Rb3Cl2Br in P-6m2 by DFT (PBE) -> frequency of the lowest Γ-point optical mode (negative values denote imaginary frequencies) 37.57 1/cm, average electronic part of the relative permittivity 2.355
yttrium platinum bismuthide in #216 by revPBE -> polycrystalline shear modulus in the Voigt-Reuss-Hill approximation 39.47 GPa, VRH Young's modulus 102.2 GPa, C11 135.0 GPa, C12 57.17 GPa, C44 39.86 GPa, Poisson's ratio from the Hill-averaged bulk and shear moduli 0.295